crystal  space group  system  theory  work function φ [eV]
NiCuSn6  R-3  (11-20) surface, 9.3 Å film  PBEsol  4.3